DFT results

| compound | space group | case | theory | remark | result |
|---|---|---|---|---|---|
| IrSn4 | I41/acd | r2SCAN structure | LAK + Boltzmann transport with a constant relaxation time | the same calculation in r2SCAN missed its lab check on Hall coefficients for a constant mean free path | ordinary Hall effect (OHE) coefficient in a weak a-axis magnetic field at 295 K (negative for electrons) 7.15 ×10⁻¹⁰ m³/C; initial slope dρ_H/dB of the ordinary Hall resistivity at 295 K for B ∥ c (negative if electron-like) 7.15 ×10⁻¹⁰ m³/C; low-field ordinary Hall constant at 295 K, averaged over field directions (positive if hole-like) 7.15 ×10⁻¹⁰ m³/C |
| ScHCl | R3̄m | r2SCAN structure | LAK + Boltzmann transport with a constant mean free path | the same calculation in r2SCAN missed its lab check; without dispersion, so weakly bound layers or chains may lie too far apart; a component's sign depends on the scattering that is assumed; so anisotropic that a polycrystal's value can lie far from the mean; numerically unsure, as it hardly conducts in one direction | ordinary Hall effect (OHE) coefficient in a weak a-axis magnetic field at 295 K (negative for electrons) -109 ×10⁻¹⁰ m³/C; initial slope dρ_H/dB of the ordinary Hall resistivity at 295 K for B ∥ c (negative if electron-like) -24.4 ×10⁻¹⁰ m³/C; low-field ordinary Hall constant at 295 K, averaged over field directions (positive if hole-like) -81.0 ×10⁻¹⁰ m³/C |
| tetragonal NbRu | - | r2SCAN structure | HSE06 + Boltzmann transport with a constant mean free path | the same calculation in r2SCAN missed its lab check; the lattice has imaginary phonons at 295 K in one or more functionals; the mean Hall coefficient's sign depends on the scattering that is assumed | ordinary Hall effect (OHE) coefficient in a weak a-axis magnetic field at 295 K (negative for electrons) -0.427 ×10⁻¹⁰ m³/C; initial slope dρ_H/dB of the ordinary Hall resistivity at 295 K for B ∥ c (negative if electron-like) -0.661 ×10⁻¹⁰ m³/C; low-field ordinary Hall constant at 295 K, averaged over field directions (positive if hole-like) -0.505 ×10⁻¹⁰ m³/C |
| Sc₂Pt | Pnma | r2SCAN structure, axes b < a < c | PBEsol + Boltzmann transport with a constant mean free path | the same calculation in r2SCAN missed its lab check; so anisotropic that a polycrystal's value can lie far from the mean | ordinary Hall effect (OHE) coefficient in a weak a-axis magnetic field at 295 K (negative for electrons) -2.05 ×10⁻¹⁰ m³/C; ordinary Hall coefficient for B ∥ b and ω_cτ ≪ 1 at 295 K (R_H < 0 for electrons) 1.44 ×10⁻¹⁰ m³/C; initial slope dρ_H/dB of the ordinary Hall resistivity at 295 K for B ∥ c (negative if electron-like) 2.66 ×10⁻¹⁰ m³/C; low-field ordinary Hall constant at 295 K, averaged over field directions (positive if hole-like) 0.681 ×10⁻¹⁰ m³/C |
| Cu3Au-type HfIr₃ | - | r2SCAN structure | r2SCAN + spin-orbit coupling + Boltzmann transport with a constant mean free path | the same calculation in r2SCAN missed its lab check | ordinary Hall coefficient for ω_cτ ≪ 1 at 295 K (R_H < 0 for electrons) 1.69 ×10⁻¹⁰ m³/C |
| Ba | Fm3̄m | r2SCAN structure | LAK + Boltzmann transport with a constant mean free path | the same calculation in r2SCAN missed its lab check; the lattice has imaginary phonons at 295 K in one or more functionals | ordinary Hall coefficient for ω_cτ ≪ 1 at 295 K (R_H < 0 for electrons) 79.6 ×10⁻¹⁰ m³/C |
| MoSn₂ | P6₂22 | r2SCAN structure | PBEsol + Boltzmann transport with a constant relaxation time | the same calculation in r2SCAN missed its lab check on Hall coefficients for a constant mean free path; so anisotropic that a polycrystal's value can lie far from the mean | ordinary Hall effect (OHE) coefficient in a weak a-axis magnetic field at 295 K (negative for electrons) 13.6 ×10⁻¹⁰ m³/C; initial slope dρ_H/dB of the ordinary Hall resistivity at 295 K for B ∥ c (negative if electron-like) -6.60 ×10⁻¹⁰ m³/C; low-field ordinary Hall constant at 295 K, averaged over field directions (positive if hole-like) 6.87 ×10⁻¹⁰ m³/C |
| NbSiAs | P4/nmm | r2SCAN structure | HSE06 + Boltzmann transport with a constant mean free path | the same calculation in r2SCAN missed its lab check; the mean Hall coefficient's sign depends on the scattering that is assumed | ordinary Hall effect (OHE) coefficient in a weak a-axis magnetic field at 295 K (negative for electrons) -9.87 ×10⁻¹⁰ m³/C; initial slope dρ_H/dB of the ordinary Hall resistivity at 295 K for B ∥ c (negative if electron-like) 21.2 ×10⁻¹⁰ m³/C; low-field ordinary Hall constant at 295 K, averaged over field directions (positive if hole-like) 0.480 ×10⁻¹⁰ m³/C |